DFT results

compound	method	remark	result
non-crystalline La₀.₄₉Hf₀.₃Y₀.₂₁O₁.₁N₀.₃₇	r²SCAN with HSE06's shift	a learned potential made the glass	computed Tauc gap 3.41 eV; RI at 633 nm 2.233
non-crystalline As₄₂Se₃₅Ag₂₃	r²SCAN with HSE06's shift	a learned potential made the glass; this method failed a lab check: Tauc gap, between like materials	computed Tauc gap 0.673 eV
non-crystalline As₄₈Se₃₅In₁₇	r²SCAN with HSE06's shift	a learned potential made the glass; this method failed a lab check: Tauc gap, between like materials	computed Tauc gap 1.00 eV
non-crystalline ZrO₂-SiO₂-HfO₂ (33 mol% SiO₂ and 26 mol% HfO₂, balance ZrO₂)	r²SCAN with HSE06's shift	a learned potential made the glass	computed Tauc gap 5.44 eV; RI at 633 nm 1.927
non-crystalline SnO₂-ZnO-WO₃ (molar ratio 46:35:19)	r²SCAN with HSE06's shift	a learned potential made the glass	computed Tauc gap 3.20 eV; RI at 633 nm 2.054
non-crystalline Ta₂O₅-HfO₂-Nb₂O₅-MgO (molar ratio 40.7:40:7.4:11.9)	r²SCAN with HSE06's shift	a learned potential made the glass	computed Tauc gap 4.62 eV; RI at 633 nm 2.090
non-crystalline Si₀.₆₃Al₀.₃₇O₀.₈₇N₀.₆₃	r²SCAN with HSE06's shift	a learned potential made the glass	computed Tauc gap 5.39 eV; RI at 633 nm 1.789
non-crystalline SiO₂-SrO-B₂O₃ (molar ratio 74.3:20.9:4.7)	r²SCAN with HSE06's shift	a learned potential made the glass	computed Tauc gap 6.54 eV; RI at 633 nm 1.527
non-crystalline S₅₇Sb₄₃	r²SCAN with HSE06's shift	a learned potential made the glass; this method failed a lab check: Tauc gap, between like materials	computed Tauc gap 1.53 eV
non-crystalline ZrO₂-Al₂O₃-TiO₂-Sc₂O₃ (molar ratio 62.7:13.3:16.9:7.2)	r²SCAN with HSE06's shift	a learned potential made the glass	computed Tauc gap 4.42 eV; RI at 633 nm 2.127
non-crystalline Al₂O₃-SiO₂-Y₂O₃ (molar ratio 45.4:46.2:8.5)	r²SCAN with HSE06's shift	a learned potential made the glass	computed Tauc gap 6.16 eV; RI at 633 nm 1.654
non-crystalline Si₀.₆₃Ca₀.₃₂Y₀.₀₅O₀.₇₁N₀.₆₃	r²SCAN with HSE06's shift	a learned potential made the glass	computed Tauc gap 4.80 eV; RI at 633 nm 1.860
amorphous Zr57Mg29La14 oxynitride with 50% N	r²SCAN with HSE06's shift	a learned potential made the glass	computed Tauc gap 3.05 eV; RI at 633 nm 2.432
non-crystalline SiO₂-CaO-B₂O₃ (molar ratio 64.9:30.4:4.7)	r²SCAN with HSE06's shift	a learned potential made the glass	computed Tauc gap 6.66 eV; RI at 633 nm 1.562
non-crystalline SiO₂-Al₂O₃ (molar ratio 96.9:3.1)	r²SCAN with HSE06's shift	a learned potential made the glass	computed Tauc gap 7.57 eV; RI at 633 nm 1.469
non-crystalline Al₂O₃-doped La₂O₃ (19 mol% Al₂O₃)	r²SCAN with HSE06's shift	a learned potential made the glass	computed Tauc gap 5.11 eV; RI at 633 nm 2.019
non-crystalline Ta₂O₅-Sc₂O₃-ZrO₂ (molar ratio 36.3:25:38.7)	r²SCAN with HSE06's shift	a learned potential made the glass	computed Tauc gap 4.91 eV; RI at 633 nm 2.132
non-crystalline S₅₉Ge₂₉Si₁₂	r²SCAN with HSE06's shift	a learned potential made the glass; this method failed a lab check: Tauc gap, between like materials	computed Tauc gap 1.81 eV
non-crystalline Al₂O₃-HfO₂-SiO₂ (molar ratio 30.7:45.8:23.5)	r²SCAN with HSE06's shift	a learned potential made the glass	computed Tauc gap 5.99 eV; RI at 633 nm 1.810
non-crystalline Se₅₁Ge₄₉	r²SCAN with HSE06's shift	a learned potential made the glass; this method failed a lab check: Tauc gap, between like materials	computed Tauc gap 0.900 eV
amorphous Si48Te52 oxide	r²SCAN with HSE06's shift	a learned potential made the glass	computed Tauc gap 3.82 eV; RI at 633 nm 1.856
non-crystalline SiO₂-B₂O₃-MgO-Al₂O₃ (molar ratio 70.2:14.3:10.7:4.8)	r²SCAN with HSE06's shift	a learned potential made the glass	computed Tauc gap 7.07 eV; RI at 633 nm 1.496
non-crystalline ZrO₂-BaO-Nb₂O₅ (molar ratio 63.4:27.3:9.3)	r²SCAN with HSE06's shift	a learned potential made the glass	computed Tauc gap 4.85 eV; RI at 633 nm 2.040
non-crystalline HfO₂-Al₂O₃-Ta₂O₅ (molar ratio 61.1:23.6:15.3)	r²SCAN with HSE06's shift	a learned potential made the glass	computed Tauc gap 5.05 eV; RI at 633 nm 1.994
amorphous Si72B23Ge5 oxide	r²SCAN with HSE06's shift	a learned potential made the glass	computed Tauc gap 7.05 eV; RI at 633 nm 1.483
non-crystalline SiO₂-Al₂O₃ (molar ratio 90.7:9.3)	r²SCAN with HSE06's shift	a learned potential made the glass	computed Tauc gap 7.11 eV; RI at 633 nm 1.484
amorphous Hf53La26Ti12Si9 oxide	r²SCAN with HSE06's shift	a learned potential made the glass	computed Tauc gap 4.66 eV; RI at 633 nm 2.051
non-crystalline Al₂O₃-SrO-SiO₂ (molar ratio 56.2:26.6:17.2)	r²SCAN with HSE06's shift	a learned potential made the glass	computed Tauc gap 5.60 eV; RI at 633 nm 1.653
non-crystalline Ta₂O₅-SiO₂ (molar ratio 78.6:21.4)	r²SCAN with HSE06's shift	a learned potential made the glass	computed Tauc gap 4.74 eV; RI at 633 nm 2.039
non-crystalline Si₀.₅₁Al₀.₃₈Sr₀.₁₁O₀.₈₃N₀.₅₈	r²SCAN with HSE06's shift	a learned potential made the glass	computed Tauc gap 5.09 eV; RI at 633 nm 1.784
non-crystalline Si₀.₇₇Ca₀.₂₃O₀.₆₇N₀.₇₃	r²SCAN with HSE06's shift	a learned potential made the glass	computed Tauc gap 4.93 eV; RI at 633 nm 1.817
amorphous Si50B39Ba11 oxide	r²SCAN with HSE06's shift	a learned potential made the glass	computed Tauc gap 6.80 eV; RI at 633 nm 1.519